With DFT (PBEsol), we obtain for the (10-10) facet of CdS [P6<sub>3</sub>/mmc] (t<sub>film</sub> = 13.2 Å) a surface formation energy of 0.56 J/m^2. Calculations on the (100) facet of CoNiSi<sub>4</sub> [C2/m] (t<sub>film</sub> = 12.4 Å) with optB88-vdW (remark: doubtful: it includes the strain energy of another functional's geometry) yield a surface formation energy of 1.44 J/m^2. Calculations on the (11-20) facet of ordered Hg<sub>0.5</sub>Zn<sub>0.5</sub>S [P3m1] (t<sub>film</sub> = 5.9 Å) with DFT (PBE) (remark: doubtful: it includes the strain energy of another functional's geometry) yield a surface formation energy of 0.20 J/m^2. With DFT-LDA, we obtain for the (11-20) facet of hexagonal Ag<sub>2</sub>O [P-3m1] (t<sub>film</sub> = 7.7 Å) (remark: doubtful: it includes the strain energy of another functional's geometry) a surface formation energy of 1.29 J/m^2. Calculations on the (010) facet of InGaAlP<sub>3</sub> [Cm] (t<sub>film</sub> = 6.0 Å) with PET-OMat-S+D3(BJ) (machine-learned potential) yield a surface formation energy of 1.02 J/m^2. With LAK, we obtain for the (010) facet of Ga<sub>2</sub>AlAs<sub>2</sub>Sb [Imm2] (t<sub>film</sub> = 4.1 Å) (remark: doubtful: it includes the strain energy of another functional's geometry) a surface formation energy of 0.52 J/m^2. Experimentally, WC (P-6m2) has a mean surface energy of 2.8 J/m². With PET-MAD-S 1.6 (machine-learned potential), we obtain for the (11-20) facet of α-WC (t<sub>film</sub> = 5.8 Å) a surface formation energy of 3.97 J/m^2. Calculations on the (0001) facet of KMo<sub>3</sub>S<sub>3</sub> [P6<sub>3</sub>/m] (t<sub>film</sub> = 4.4 Å) with DFT (PBE) (remark: doubtful: it includes the strain energy of another functional's geometry) yield a surface formation energy of 1.00 J/m^2. Calculations on the (101) facet of RhPb<sub>2</sub> [I4/mcm] (t<sub>film</sub> = 11.0 Å) with optB88-vdW (remark: doubtful: it includes the strain energy of another functional's geometry) yield a surface formation energy of 0.58 J/m^2. When Sn (I41/amd) is measured, the mean surface energy is 0.68 J/m² (polycrystal). With MACE-MPA-0 (machine-learned potential), we obtain for the (110) surface of beta-Sn [I41/amd] (12.4 Å film) a surface formation energy of 0.47 J/m^2. With MACE-MPA-0 (machine-learned potential), we obtain for the (010) facet of Ta<sub>2</sub>NbCN<sub>2</sub> [Amm2] (t<sub>film</sub> = 9.2 Å) a surface formation energy of 2.51 J/m^2. With DFT (PBEsol), we obtain for the (010) surface of TaW3Ag [Cm] (9.1 Å film) a surface formation energy of 2.71 J/m^2. With PET-MAD-S 1.6 (machine-learned potential), we obtain for the (11-20) surface of AgGaNBr [R3m] (8.3 Å film) a surface formation energy of 0.37 J/m^2. Calculations on the (100) surface of Na2CdSnTe4 [I-42m] (8.2 Å film) with PET-OMAD-S (machine-learned potential) yield a surface formation energy of 0.15 J/m^2. With DFT (PBEsol), we obtain for the (010) facet of Sr<sub>3</sub>P<sub>4</sub> [Fdd2] (t<sub>film</sub> = 12.9 Å) a surface formation energy of 0.60 J/m^2. Calculations on the (110) facet of TaV<sub>4</sub> [C2/m] (t<sub>film</sub> = 8.1 Å) with DFT (PBEsol) (remark: doubtful: it includes the strain energy of another functional's geometry) yield a surface formation energy of 2.68 J/m^2.